According to HSE06+D3(BJ), HfZrTaSe6 (space group R3) has a calculated band-gap energy of 0.00 eV.
According to hybrid DFT (HSE06), PbPdCl$_6$ (space group R$\bar{3}$m) has a calculated band-gap energy of 1.61 eV.
At the DFT (r2SCAN) level, In2Ge2S7 (space group Fd-3m) (at 4 GPa) shows a calculated band-gap energy of 0.00 eV.
At the hybrid DFT (HSE06) level, Ru$_7$Si$_2$O$_{12}$ (space group C2/c) shows a calculated band-gap energy of 0.00 eV.
At the hybrid DFT (HSE06) level, Sr2WTiO6 (space group C2/m) shows a calculated band-gap energy of 0.00 eV.
At the DFT (r2SCAN) level, Sn$_2$Ag$_6$Sr (space group P4/mmm) shows a calculated band-gap energy of 0.00 eV.
According to hybrid DFT (HSE06), Hg$_3$MgSe$_4$ (space group C2/m) has a calculated band-gap energy of 0.77 eV.
Experiment gives unstrained SiC (4H, P63mc) a band gap of 3.3 eV (approximate). At the optB86b-vdW level, 36H-silicon carbide (biaxially strained by -0.5% in the (0001) plane) shows a calculated band-gap energy of 1.85 eV.
According to DFT (PBEsol), Al$_2$Sc$_3$Y$_3$N$_8$ (space group R3m) (uniaxially strained by +1.5% along [1$\bar{1}$00]) (remark: doubtful: the gap is so narrow that the bands may be crossed or inverted) has a calculated band-gap energy of 0.06 eV.
At the r2SCANh level, LuKTe$_4$ (space group P4/nbm) shows a calculated band-gap energy of 0.50 eV.
At the PBEsol+DMFT level, AgCo$_3$Ru (space group R3m) (at p = 2 GPa) shows a calculated band-gap energy of 0.00 eV.
At the hybrid DFT (HSE06) level, Zn$_2$AgCu$_3$Si$_2$Te$_8$ (space group C2) (biaxially strained by -0.5% in the (010) plane) shows a calculated band-gap energy of 1.02 eV.